Task: estimate the r²SCAN result for LaTaP2I2 (space group R-3m) (remark: doubtful).
Answer: density of electronic states g(E) within roughly 0.2 eV on either side of the Fermi level 0.154 states/eV per atom